Simulation summary

Formula	Space group	Method	Density [g/cm³]	Mean distance to the nearest neighbour [Å]	Lattice constant c [Å]	Mean distance from the I site to its first shell of neighbours [Å]
CI5NS2	P-1	HSE06+D3	3.307	2.117	9.794	2.541